DFT results

GLLB-SC gives Bi3Ca2Mg4Sb [Cm, #8] a hole eff. mass (directional harmonic avg.) of 0.183 m0.
PBEsol predicts that Ca2H6Os [Fm-3m, #225] has a K_0 of 63 GPa.
PBEsol predicts that CdK4P2 [R-3m, #166] (-1.6% uniaxial strain along [11-20]) has a volume per atom of 34.8 Å³/atom.
PBE gives Cd2MgSSe2 [Imm2, #44] (-3.6% biaxial strain in the (001) plane) a unit-cell edge length a of 4.107 Å, a b-axis length of 12.34 Å, a c lattice constant of 6.295 Å, a crystallographic density D_x of 4.572 g/cm³, a mean distance to the closest neighbouring atom of 2.534 Å and a shortest center-to-vertex distance in the Se coordination polyhedron of 2.578 Å.